First-principles data

r2SCAN on HSE06 geometries predicts that a Ni$_{\mathrm{Mg}}$ center in rock-salt MgO (charge -1, spin 1/2, about D2h symmetry, nucleus: Ni with 6 O at 2.15 to 2.26 Å, part of the defect and with the most spin) (remark: transition-metal guests' couplings missed their lab check; much of the isotropic part may be the PAW potential's error; the orbital term is left out, and may be large) has an isotropic ⁶¹Ni hyperfine coupling a of 58.4 MHz.